Computed values

r²SCAN predicts that an O atom (bonded to 4 In; 3.77 Å from the defect) (the lower in coupling of 2 such) at an O vacancy with one H 3.3 Å away (charge -1; as H on metal; the missing O was bonded to 2 Ga and 1 Zn; the metals nearest to the vacant site are Ga at 1.6 Å, In at 2.0 Å, Ga at 2.2 Å, Zn at 3.3 Å and In at 3.7 Å) in amorphous In-Ga-Zn-O (In:Ga:Zn = 10:1:1) (remark: such values missed their lab check; a learned potential made the glass; it may ionize in a larger cell; metals trap two of the electrons, and in HSE06 such forms are almost never as stable as charge +1; includes a lasting rearrangement of the glass) has a ¹⁷O C_Q of -2.82 MHz and an EFG asymmetry parameter η of 0.87.